Crystal	Symmetry	Functional	Energy span from the hole-doping limit to the electron-doping limit [eV]
MgB4	Pnma	derived from HSE06, and from the study of doping limits (r2SCAN, against HSE06's band edges)	2.42
MgB2C2	Pnnm	derived from HSE06, and from the study of doping limits (r2SCAN, against HSE06's band edges)	1.98
Hg3BeTe4	I-42m	derived from HSE06, and from the study of doping limits (r2SCAN+rVV10, against HSE06's band edges)	1.32
Cd7ZnTe8	F-43m	derived from HSE06, and from the study of doping limits (r2SCAN+rVV10, against HSE06's band edges)	2.02
Sr2Ti6O11N2	Cm	derived from HSE06, and from the study of doping limits (r2SCAN, against HSE06's band edges)	-0.21
ZnIn2SnP4	I-42m	derived from HSE06, and from the study of doping limits (r2SCAN, against HSE06's band edges)	0.91
CuAlSeS	I212121	derived from HSE06, and from the study of doping limits (r2SCAN+rVV10, against HSE06's band edges)	1.54
Ba5Nb4O15	P-3m1	derived from HSE06, and from the study of doping limits (r2SCAN, against HSE06's band edges)	2.80